DFT results

a-Ti0.74Nb0.2Si0.06O2.1 by r2SCAN+rVV10 (remark: a learned potential made the glass) => dens. 4.001 g/cm³, E-modulus 108 GPa, average cation coordination number 5.53, average bond length 1.935 Å, energy of formation -3.16 eV atom⁻¹